First-principles data

[ωB97M-V without VV10//ωB97X-D3(BJ)] gaseous MoBr(CO)3, name: bromotricarbonylmolybdenum (remark: not checked against measurements): mean static electronic polarizability ⟨α⟩ = 16.8 Å^3
[ωB97M-V without VV10//ωB97X-D3(BJ)] gaseous RuCp(SiH3)(CO), name: carbonyl(cyclopentadienyl)(silyl)ruthenium (remark: not checked against measurements): mean static electronic polarizability ⟨α⟩ = 19.8 Å^3
[ωB97M-V without VV10//ωB97X-D3(BJ)] gaseous SnH3(iPr), name: trihydrido(isopropyl)tin (remark: not checked against measurements): mean static electronic polarizability ⟨α⟩ = 12.1 Å^3
[ωB97M-V without VV10//ωB97X-D3(BJ)] gaseous SiH3O, name: siloxy radical (remark: not checked against measurements): mean static electronic polarizability ⟨α⟩ = 4.91 Å^3
[ωB97M-V without VV10//ωB97X-D3(BJ)] gaseous CBr, name: bromomethylidyne radical (remark: not checked against measurements): mean static electronic polarizability ⟨α⟩ = 5.06 Å^3
[ωB97M-V without VV10//ωB97X-D3(BJ)] gaseous HfCl(NMe2)3, name: chlorotris(dimethylamido)hafnium (remark: not checked against measurements): mean static electronic polarizability ⟨α⟩ = 23.9 Å^3
[ωB97M-V without VV10//ωB97X-D3(BJ)] gaseous Pt(CO), name: carbonylplatinum (remark: not checked against measurements): mean static electronic polarizability ⟨α⟩ = 7.35 Å^3
[ωB97M-V without VV10//ωB97X-D3(BJ)] gaseous SnF2(NH2)2, name: diamidodifluorotin (remark: not checked against measurements): mean static electronic polarizability ⟨α⟩ = 7.90 Å^3